Computed values

## Nb₂ZrSi₂C₅ (R3m)
HISS results
density of states within about 0.2 eV of the Fermi energy: 0.269 states/eV per atom

## V3Al (P4/mmm), -1.6% biaxial strain in the (100) plane
DFT (r2SCAN) results
density of states within about 0.2 eV of the Fermi energy: 0.733 states/eV per atom
⟨vF⟩: 2.808 10⁵ m/s
strain energy: 6.231 meV atom⁻¹
half-trace of the in-plane stress tensor (compression negative): -4.459 GPa